First-principles data

formula & symmetry & system & method & remark & result \\
\hline
amorphous In-Ga-Zn oxide (In:Ga:Zn = 2:1:3) & - & O atom (bonded to 2 In and 2 Zn; 2.38 Å from the defect) at an O vacancy holding two H (charge 0; as two H on metals; the missing O was bonded to 4 In; nearest metals In at 2.2 Å, In at 2.3 Å, In at 2.4 Å, In at 2.8 Å and Zn at 3.0 Å) & r²SCAN & not checked against measurements; a learned potential made the glass; with the core hole its sign may differ & initial-state O 1s core-level binding energy shift relative to the O average in the defect-free film 0.11 eV; initial-state contribution to the O 1s binding energy shift, referenced to the same atom with no defect present 0.17 eV \\
bare monoclinic HfO2(-111) & - & band of the antisymmetric C-H stretch of CH3 bonded to Si (3 modes per cell) at the reacting site after the step SiMe2(NMe2)2 → SiMe2(NMe2)* + NMe2*, 1.3 nm² cell & PBEsol & not checked against measurements; the product may have lower forms & surface-normal component of the infrared intensity per cell 2.0 km/mol \\
amorphous gallium-zinc oxide (5:1 Ga:Zn) & - & O atom (bonded to 3 Ga at 1.86 to 1.94 Å), pristine, quenched model 5 & HSE06 on r²SCAN geometries & such values missed their lab check; a learned potential made the glass & ¹⁷O QCC (C_Q) 5.42 MHz \\
Ge(110), with one H on each top Ge atom & - & etch step (*Ge)(*GeH)2Ge(OH) + H2O(g) + H2O(g) → (*Ge)(*GeH)Ge(OH)2 + *GeH2 + H2O(g) (H2O breaking the Ge-Ge chain bond, with a second H2O as the proton's relay), 1.36 nm² cell & HSE06-D3(BJ)//r²SCAN+rVV10 with a ωB97M-V cluster correction & not checked against measurements & total adsorption energy of the two co-adsorbed reactants (negative for exothermic adsorption) -0.79 eV; reaction energy ΔE$_r$ (free reactants → free products) 0.88 eV; final-state energy relative to the separated reactants (products still adsorbed) 0.60 eV; desorption energy E$_{des}$ of the volatile product 0.28 eV \\
Nb2N & P-31m & O trapped at a vacancy of Nb, O next to 5 Nb and 2 N, including the vacancy's formation, O taken from H2O with release of H2, removed Nb referred to the pure element & r²SCAN & not checked against measurements & solution energy E$_{sol}$ excluding zero-point energy 1.53 eV; zero-point-corrected energy of solution ΔE$_{sol}$ 1.31 eV \\
Pt(111)/Pca2_1-Hf$_{0.5}$Zr$_{0.5}$O$_2$(111)/Pt(111) junction in short circuit & - & 6 cation planes thick, ordered alloy, fcc Pt strained to fit the film, abrupt single-domain model, polarization counted from cubic fluorite, with 1/2 N added for each outermost cation at its top interface & r²SCAN+rVV10 & not checked against measurements; an electrode reconstructed & interface-averaged electron Schottky barrier in the up-polarized state minus that in the down-polarized state -0.38 eV; excess energy of the P↑ state over the P↓ state -0.11 J m⁻²; first-order offset voltage applied to the top electrode to make P$_{up}$ and P$_{down}$ equally stable 0.21 V \\
bare Pt(111) substrate & - & ordered monolayer of the alcohol C12H26O (R-OH → RO* + ½ H2, R = dodecyl), packing density 3.75 molecules/nm², 1 per supercell & BEEF-vdW on rev-vdW-DF2 geometries & this kind of calculation missed its lab check; such changes were mostly too negative & change in work function after coating (Δφ) -0.92 eV \\
amorphous gallium-zinc oxide (1:5 Ga:Zn) & - & Zn atom (bonded to 4 O; to 5 O without the defect; 3.90 Å from the defect) at an O vacancy (charge 0; the missing O was bonded to 4 Zn; nearest metals Zn at 1.5 Å, Zn at 1.7 Å, Zn at 2.4 Å, Zn at 2.9 Å and Zn at 3.0 Å) & HSE06 on r²SCAN geometries & such values missed their lab check; a learned potential made the glass; includes a lasting rearrangement of the glass; the sign means little, as η is near 1 & ⁶⁷Zn NMR quadrupolar coupling parameter C_Q -24.2 MHz \\
Si(111) with a single hydrogen atom chemisorbed on each first-layer silicon atom & - & etch step (*Si)2SiBr2 → the surface without it + SiBr2(g) (SiBr2 leaving; once the site has reacted with 1 HBr), 1.15 nm² slab model & HSE06-D3(BJ)//r²SCAN+rVV10 & its k-points omit Γ, so the gap may be too wide; the saddle may be that of another motion & calculated energy gap E$_g$ of the thin slab with its surface states at the transition state 1.05 eV \\
bixbyite In2O3 & Ia-3 & Br on O's site, net spin 1 μB at charge +2 and 0 μB at charge +1 & HISS & such values missed their lab check & vertical photoluminescence energy for electron capture at charge +2 1.31 eV \\
a-ZnSnO$_3$ & - & one H2 molecule, at the bottleneck in one periodic cell, closest contact 1.85 Å between H of the gas and O of the glass, opening centred 1.52 Å from the nearest atom of the undisturbed structure & rev-vdW-DF2 on r²SCAN+rVV10 geometries & not checked against measurements; a learned potential made the glass; bonds of the glass change; for the intact gas, which may also react with the glass; one of the path's saddles is unconfirmed, so the barrier may be too low; a lower path may be missing & permeation energy barrier ΔE$_{perm}$ (top of the easiest pathway through the glass, with the free gas as zero) 1.71 eV; diffusion barrier (highest point on the lowest-barrier path through the glass, relative to the lowest-energy site) 1.56 eV \\
amorphous indium-zinc oxide (1:1 In:Zn) & - & O atom (bonded to 3 In and 1 Zn; 3.37 Å from the defect) at an O vacancy holding one H (charge +1; as H on metal; the missing O was bonded to 2 In and 2 Zn; nearest metals Zn at 1.9 Å, In at 2.1 Å, Zn at 2.6 Å, In at 3.0 Å and In at 3.6 Å) & r²SCAN & such values missed their lab check; a learned potential made the glass & ¹⁷O QCC (C_Q) -2.21 MHz; EFG tensor asymmetry 0.70 \\
dissociation of adsorbed CH$_3$OH into adsorbed CH$_2$OH and H on F-precovered Rh(111) (11.9 F atoms per nm²) & - & lateral cell area: 1.01 nm² & r²SCAN+rVV10//rev-vdW-DF2 & the same calculation in rev-vdW-DF2 missed its lab check on clean surfaces' barriers; the barrier may be too high, as the path starts above the reactants' lowest state; only an estimate, as no saddle converged; the slab's lower magnetic state isn't used; it binds differently on the clean surface & change in transition-state energy from the clean surface, with both energies relative to the gas -0.03 eV \\
HfSiO$_4$ & I4$_1$/amd & substitutional Co on the Hf site (CoHf), -1 charge state, total spin 2, close to C2v & r²SCAN on HSE06 geometries & - & total spin-up minus spin-down population of the Co atoms 3.14 electrons; total spin-up minus spin-down population of the Hf atoms 0.00 electrons; total spin-up minus spin-down population of the O atoms 0.83 electrons; total spin-up minus spin-down population of the Si atoms 0.02 electrons \\
hydroxylated α-cristobalite SiO$_2$(101) (single silanols, 4.9 OH/nm²) & - & reaction O-SiF3* + H2O → O-SiF2(OH)* + HF (co-reactant's ligand exchange; following O-H* + SiF4 → O-SiF3* + HF; the grafted Si is bonded to one O of the surface), lateral cell size 1.63 nm² & rev-vdW-DF2//r²SCAN+rVV10 & not checked against measurements & pre-reaction adsorption energy (negative = energetically favorable) -0.69 eV; reaction energy after byproduct desorption, relative to the separated reactants 0.12 eV; reaction energy from separated reactants to separated products at the most favorable site found 0.05 eV; energy change on going from infinitely separated reactants to surface-bound products, before any desorb -0.54 eV; E$_{des}$ of the gas-phase product 0.66 eV \\
2H-WSe2 (P63/mmc) with Cl on 1% of the Se sites (3.2×10²⁰ cm⁻³) & - & bulk layered crystal, periodic array of neutral dopants, at the undoped r2SCAN+rVV10 lattice, no spin-orbit coupling & TASK on r²SCAN+rVV10 geometries & not checked against measurements & penetration of the Fermi level into the rigid conduction band of the undoped host filled with as many electrons 0.094 eV; density of states at the Fermi energy for a rigid-band model of the pristine host with equal electron density 6.2e+21 per eV per cm³ \\
Sr- and Nb-codoped o-Hf$_{0.5}$Zr$_{0.5}$O$_2$ (Pca2₁), Sr at 6.25% and Nb at 12.5% of the cation sublattice & - & zero stress, single Hf$_{13}$Zr$_{13}$Nb$_4$Sr$_2$O$_{64}$ SQS, single domain, axis 1 ∥ long axis, axis 3 ∥ P (fluorite reference) & HSE06 & not checked against measurements & C$_{11}$ 257 GPa; C$_{22}$ 364 GPa; C$_{33}$ 376 GPa; C$_{23}$ 121 GPa; C$_{13}$ 72 GPa; C$_{12}$ 96 GPa \\
wurtzite AlN & P63mc & Ca on Al's site next to Si on Al's site, charge +1, spin 1/2, about C1 symmetry, nucleus: Al with 4 N at 1.86 to 1.90 Å, 1.9 Å from the atom with the most spin, the lower in isotropic coupling's size of 2 such & PBEsol on HSE06 geometries & the isotropic part lacks core polarization & ²⁷Al Fermi contact coupling A$_{iso}$ -19.4 MHz; ²⁷Al anisotropic hyperfine constant b (A∥ = a + 2b) 0.45 MHz \\
4H-SiC & P6$_3$mc & Ga-Ga pair (GaSi–GaSi), lowest-energy configuration for each charge state & DD-r²SCAN & the pair may not be bound; not checked against measurements & lowest principal value of the force dipole tensor at defect charge q = -2, Fermi level at the top of the valence band (positive when it dilates the crystal) 10.5 eV; P$_2$ (principal elastic dipole components ordered P$_1$ ≤ P$_2$ ≤ P$_3$, positive = expansive), q = -2, E$_F$ = E$_{VBM}$ 11.2 eV; P$_1$ in the -2 charge state for E$_F$ = E$_v$ (elastic dipole principal values ordered P$_1$ ≥ P$_2$ ≥ P$_3$, positive for dilatation of the crystal) 19.2 eV \\
gas-phase adduct of WO$_2$(OH)Cl with H$_2$O preceding protonolysis to WO$_2$(OH)$_2$ and HCl & - & multiplicity: singlet & ωB97X-D3(BJ) & - & d(W–Cl) for the bond broken by the reaction 2.31 Å; MBO of the W–Cl bond that breaks in the reaction 0.96; d(H–O) for the bond broken by the reaction 0.97 Å; MBO of the H–O bond that breaks in the reaction 0.96; W-O internuclear distance for the bond formed in going from reactants to products 2.39 Å; Mayer bond order of the W–O bond formed in the reaction 0.26 \\
(110)-oriented BaTiO$_3$/BaSnO$_3$ perovskite superlattice & - & 2 and 2 cation planes in turn, stress-free, space group Pma2, pseudocubic axes a ≤ b & LDA & not checked against measurements & mean Ti polar displacement ⟨u$_a$⟩ 0.000 Å; average polar displacement of Ti along b 0.000 Å; average c-axis polar displacement of titanium atoms 0.147 Å \\
Ir(EtCp)(chd) adsorbed on Ir(211) precovered with 7.7 CO per nm² & - & 1.82 nm² cell, chd: 1,3-cyclohexadiene & rev-vdW-DF2 & an adsorbate's ring lies on the surface, and has nearly left its metal & shortest iridium-iridium bond from adsorbate to surface 2.64 Å; nearest surface Ir distance from adsorbate C 2.12 Å; longest C–C bond in the adsorbed species 1.53 Å; largest Ir-C bond length inside the adsorbate 2.49 Å \\
aluminum arsenide AlAs & - & arsenic–aluminum divacancy (VAs–VAl), charge 0, atom: As with 4 Al at 2.41 to 2.51 Å, 4.0 Å from the defect & HSE06 ΔSCF on r²SCAN geometries & such values missed their lab check; one k-point can split like atoms by about 0.3 eV & As 3d binding energy shift with respect to the pristine bulk 0.42 eV \\
short-circuited TiN(111)/HfO$_2$(001)/TiN(111) capacitor with a polar Pca2_1 film and N-terminated electrodes & - & monodomain film of 8 cation layers, rocksalt TiN electrodes strained to the film lattice, sharp interfaces, P relative to cubic fluorite & r²SCAN+rVV10 & this method missed its lab check; an electrode reconstructed; includes any change in the interface's bonding & n-type Schottky barrier for P away from the electrode relative to P toward it -1.90 eV; effective screening length λ$_{eff}$ -0.112 Å \\
reaction Ru(CH2CHCHCH2)(PhEt)* → Ru(cyclo[C(CHCH3)CHCHCHCHCH])(CH2CHCHCH2)* + H* on Ru(0001) precovered with 1.3 PhEt per nm² & - & 1.59 nm² cell, PhEt: ethylbenzene & harmonic transition-state theory on optB88-vdW//rev-vdW-DF2 & the same calculation in rev-vdW-DF2 missed its lab check on clean surfaces' barriers; an adsorbate's ring lies on the surface, and has nearly left its metal; may be too fast, as any rise to the separated fragments isn't counted & log₁₀ of the forward rate constant k$_f$ (s⁻¹) at 200 °C 8.6; log₁₀ of the forward rate constant k$_f$ (s⁻¹) at 300 °C 9.3; log₁₀ of the forward rate constant k$_f$ (s⁻¹) at 400 °C 9.8 \\
a 4-atom In cluster on monolayer 1T-PtSe2 & - & unreacted with the surface & rev-vdW-DF2 & the same calculation in r2SCAN+rVV10 missed its lab check & heaped or upright form energy, taken relative to the flat-lying form 0.58 eV \\
amorphous InGaZnO4 & - & reaction In-O + H2 → In-H + H-O of one molecule with one In-O bond, at one 2.26 Å bond picked as typical, with the attacked In bonded to 6 O, and the leaving O to 2 Zn and 2 In at angles of 90°, 99° and 132° to the bond & r²SCAN+rVV10 & barely checked against measurements; a learned potential made the glass; probably about 0.2 eV too low, to judge by coupled cluster on molecules; the search is unsure in glasses with a metal; reducing the cations instead may be far more favourable & relative TS energy ΔE$_{TS}$ (w.r.t. the gas-phase reactant and guest-free glass) 1.60 eV; energy barrier relative to the most stable pre-reaction complex at the bond 0.74 eV \\
CO$_2$_ads → CO_ads + O_ads on aluminum-terminated Ni$_2$Al$_3$(10-11) & - & - & rev-vdW-DF2 & - & TS C···O distance (bond cleavage) 1.49 Å; ν‡ (magnitude of the imaginary frequency, fixed slab) 103 1/cm; net QTAIM charge on the adsorbate in the transition state -1.99 e; ΔZPE‡ (forward) -0.04 eV \\
amorphous In-Ga-Zn-O (In:Ga:Zn = 5:1:6) & - & O atom (bonded to 1 In and 3 Zn at 1.94 to 2.14 Å), pristine, quenched model 6 & HSE06 on r²SCAN geometries & such values missed their lab check; a learned potential made the glass; the sign means little, as η is near 1 & ¹⁷O QCC (C_Q) 1.33 MHz \\
CoSi2 & Fm-3m & added Cl atom, having taken the site of one Co, which it pushed off & r²SCAN & probably only metastable against splitting into two defects & relaxation volume in a 192-site supercell 19.0 Å3; minimum interatomic distance between the defect atom and Si 2.46 Å; Bader charge on the Cl point-defect atom -0.92 e \\
Hf & P6$_3$/mmc & substitutional Ni (NiHf) & r²SCAN & not checked against measurements & heat of solution of Ni from bulk nickel 0.70 eV \\
aqueous cleavage of the Si-C bond of SiF3-C≡CH (a cluster model of a low-k film, as made or after a plasma) by OH⁻ & - & 3 additional explicit H₂O, etchant at 1 mol L⁻¹, associative reaction path & PBE0-D3(BJ)/SMD//B3LYP-D4 & this method missed its lab check; in ωB97M-V/SMD it lies below a neighboring minimum, so is no barrier from that side & free energy of the third transition state (2 hydrogen transfers) relative to the isolated reactants at 25 °C -19.4 kJ mol⁻¹ \\